rev-vdW-DF2 gives the reaction Ru(hfac)2(CO)2* → Ru(hfac)(CO)2* + hfac* on Ru(0001) precovered with 5.0 O per nm² (1.59 nm² cell, hfac: hexafluoroacetylacetonate) (remark: this method missed its lab check on clean surfaces' barriers; the barrier may be too high, as the path starts above the reactants' lowest state; the clean surface was searched harder than the layer; DFT didn't follow the whole path; the clean surface's value is doubtful; it binds differently on the clean surface) a transition-state energy relative to that on the clean surface, both referenced to the gas phase of 1.07 eV.
rev-vdW-DF2 gives the reaction SiH3CH3* → SiH2CH3* + H* on Si-terminated C54-TiSi2(111) precovered with 3.7 N(CH3)2 per nm² (1.36 nm² cell) (remark: this method missed its lab check on clean surfaces' barriers; the barrier may be too high, as the path starts above the reactants' lowest state; the layer rearranges into a higher form than its reference, and a lower one may exist; it binds differently on the clean surface; the clean surface's value is doubtful) a transition-state energy relative to that on the clean surface, both referenced to the gas phase of 0.83 eV.
RPBE//rev-vdW-DF2 predicts that the dissociation of adsorbed Co(CH2CHCH2)(CO)3 into adsorbed Co(CH2CHCH)(CO)3 and H on Co/Si-terminated CoSi(100) with 20.5 preadsorbed Co atoms per nm² (1.56 nm² surface supercell) (remark: may include the slab's own magnetism; the clean surface was searched harder than the layer; DFT didn't follow the whole path; the clean surface's value is doubtful; it binds differently on the clean surface) has a transition-state energy relative to that on the clean surface, both referenced to the gas phase of -0.54 eV.
rev-vdW-DF2 predicts that CH3OH(ads) → CH3(ads) + OH(ads) on EtCp-precovered Rh(111) (1.9 (EtCp) per nm²) (1.57 nm² surface supercell) (remark: this method missed its lab check on clean surfaces' barriers; it binds differently on the clean surface; the clean surface's cell may differ in width) has a transition-state energy relative to that on the clean surface, both referenced to the gas phase of 0.31 eV.
rev-vdW-DF2 predicts that N2H4* dissociation to 2 NH2* on the Mo(110) surface covered with 1.1 C6H6 per nm² (1.75 nm² surface supercell) (remark: this method missed its lab check on clean surfaces' barriers; the clean surface's cell may differ in width) has a transition-state energy relative to that on the clean surface, both referenced to the gas phase of 0.34 eV.
rev-vdW-DF2 gives the reaction N2H4* → 2 NH2* on Ir(211) precovered with 1.6 hfac per nm² (1.82 nm² cell, hfac: hexafluoroacetylacetonate) (remark: this method missed its lab check on clean surfaces' barriers; the clean surface's cell may differ in width) a transition-state energy relative to that on the clean surface, both referenced to the gas phase of -0.61 eV.
r2SCAN+rVV10//rev-vdW-DF2 predicts that the reaction AlH3(N(CH3)3)* → AlH3* + N(CH3)3* on Al/Ni-terminated NiAl(110) precovered with 1.2 iPr-amd per nm² (1.64 nm² cell, iPr-amd: N,N'-diisopropylacetamidinate) (remark: the same calculation in rev-vdW-DF2 missed its lab check on clean surfaces' barriers; only an estimate, as no saddle converged; the clean surface's cell may differ in width; the clean surface's value is doubtful) has a transition-state energy relative to that on the clean surface, both referenced to the gas phase of 0.37 eV.
rev-vdW-DF2 predicts that Rh(C2H4)2* → Rh(C2H4)* + C2H4* on the Al/Rh-terminated RhAl(110) surface with 11.9 preadsorbed Al atoms/nm² (1.01 nm² surface supercell) (remark: this method missed its lab check on clean surfaces' barriers; it binds differently on the clean surface) has a transition-state energy relative to that on the clean surface, both referenced to the gas phase of -1.64 eV.